First-principles data

TaTiGe₂ in Amm2, No. 38; r2SCAN+rVV10; density of states at the Fermi level: 0.390 states/eV per atom; mean Fermi velocity: 7.063 10⁵ m/s
titanium monocarbide in P6₃mc, No. 186; r²SCAN; density of states at the Fermi level: 0.112 states/eV per atom
AsNbSe4 in Cmmm; RPBE; density of states at the Fermi level: 0.261 states/eV per atom
cubic perovskite NbSrO₃, under biaxial strain of -2.4% in the (001) plane; GGA-PBEsol (remark: doubtful: the k-mesh, or the interpolation on it, may be too coarse); density of states at the Fermi level: 0.227 states/eV per atom
NbBi₂S₃ in P-3m1, No. 164, 1 GPa; LDA (remark: doubtful); density of states at the Fermi level: 0.624 states/eV per atom
TaWCN in Cm, +4.5% uniaxial strain along [010]; LAK; density of states at the Fermi level: 0.075 states/eV per atom
4H-copper, +0.5% strain applied along the [11-20] axis; GGA-PBE; density of states at the Fermi level: 0.296 states/eV per atom; mean Fermi velocity: 9.938 10⁵ m/s
NbHfSr₂O₆ in P4/mmm, No. 123; r²SCAN; density of states at the Fermi level: 0.250 states/eV per atom; shear modulus (Hill average): 94.61 GPa; Young's modulus (Hill average): 241.7 GPa; elastic constant C11: 373.6 GPa; elastic constant C12: 82.50 GPa; elastic constant C13: 90.03 GPa
1T-TiSSe in P3m1, No. 156; optB88-vdW; density of states at the Fermi level: 0.188 states/eV per atom; mean Fermi velocity: 2.836 10⁵ m/s
NbHfPb₂O₆ in P4mm, No. 99, 9 GPa; GGA-PBE; density of states at the Fermi level: 0.449 states/eV per atom; enthalpy relative to the P4/mmm structure: 7.80 meV/atom
CdGeS2 in I4/mcm, +3.6% biaxial strain in the (001) plane, other dimensions held; rev-vdW-DF2; density of states at the Fermi level: 0.363 states/eV per atom; energy relative to the unstrained cell: 4.172 meV/atom; mean in-plane stress, positive in tension: 0.711 GPa
ordered Sn₀.₅Ge₀.₅ in P6₃mc, No. 186, 1 GPa; GGA-PBEsol; density of states at the Fermi level: 0.024 states/eV per atom
Pd₂HoCa in Fm-3m, No. 225, under biaxial strain of -1.5% in the (001) plane; GGA-PBEsol (remark: not the ground state; doubtful); density of states at the Fermi level: 2.236 states/eV per atom
SnAgNi₂ in Fm-3m, No. 225; revPBE; density of states at the Fermi level: 0.584 states/eV per atom; mean Fermi velocity: 6.063 10⁵ m/s
rock-salt ZrC in Fm-3m; LDA; density of states at the Fermi level: 0.148 states/eV per atom
Pb₃Sn in P3m1, No. 156, 0.5 GPa; LDA (remark: doubtful); density of states at the Fermi level: 0.222 states/eV per atom
CoBN₂ in P-6m2, No. 187, lattice parameters set to FeBN₂ values; r2SCAN+rVV10; density of states at the Fermi level: 0.365 states/eV per atom; mean Fermi velocity: 5.926 10⁵ m/s
VErC₂ in R-3m, No. 166; PBE+U; density of states at the Fermi level: 0.231 states/eV per atom; mean Fermi velocity: 4.571 10⁵ m/s; spin polarisation near the Fermi level: -2.26 %; largest spin moment on one atom: 2.979 μB
ordered Zr₀.₅Hf₀.₅Cu in Pmma, No. 51; GGA-PBEsol; density of states at the Fermi level: 0.898 states/eV per atom
Al₄C₂Ge in R3m, No. 160, 3 GPa; GGA-PBE (remark: doubtful: the k-mesh, or the interpolation on it, may be too coarse); density of states at the Fermi level: 0.251 states/eV per atom
GaPdLi₂ in F-43m, No. 216; optB88-vdW; density of states at the Fermi level: 0.368 states/eV per atom; mean Fermi velocity: 8.403 10⁵ m/s
rhenium ditelluride in R3m, No. 160, 1.5 GPa; GGA-PBE; density of states at the Fermi level: 0.886 states/eV per atom; mean Fermi velocity: 2.246 10⁵ m/s
Ti₂GaCuS₆ in P4/mmm, No. 123; PBEsol+U (remark: doubtful); density of states at the Fermi level: 0.392 states/eV per atom
MnW in Cmmm, No. 65; GGA-PBE; density of states at the Fermi level: 0.821 states/eV per atom; mean Fermi velocity: 4.562 10⁵ m/s; spin polarisation near the Fermi level: 38.67 %; largest spin moment on one atom: 1.571 μB
Ti₂GaCuSe₆ in P4/mmm, No. 123; PBEsol+U (remark: doubtful); density of states at the Fermi level: 0.349 states/eV per atom
VNbSi₂ in Cmmm, No. 65; LDA (VWN); density of states at the Fermi level: 0.661 states/eV per atom; mean Fermi velocity: 4.900 10⁵ m/s
Mo₂NbNi in Fm-3m, No. 225, lattice parameters set to TiNbMo₂ values; r²SCAN; density of states at the Fermi level: 1.613 states/eV per atom; shear modulus (Hill average): 34.00 GPa; Young's modulus (Hill average): 95.10 GPa; elastic constant C11: 174.5 GPa; elastic constant C12: 146.7 GPa; elastic constant C44: 60.84 GPa
B11 CuTi; LDA; density of states at the Fermi level: 0.618 states/eV per atom; mean Fermi velocity: 3.966 10⁵ m/s
PbZrS in P4/nmm, No. 129, 0.5 GPa; r²SCAN (remark: doubtful); density of states at the Fermi level: 0.305 states/eV per atom
ordered Hf₀.₅Ti₀.₅Si in P2₁/m, No. 11; GGA-PBEsol; density of states at the Fermi level: 0.238 states/eV per atom
HgMoTa₂ in Fm-3m, No. 225, 4 GPa; r²SCAN (remark: doubtful); density of states at the Fermi level: 0.163 states/eV per atom; mean Fermi velocity: 2.358 10⁵ m/s
Ga₂NiRu in P4/mmm, No. 123, under +1.5% shear between [100] and [001]; r²SCAN; density of states at the Fermi level: 0.307 states/eV per atom; mean Fermi velocity: 5.951 10⁵ m/s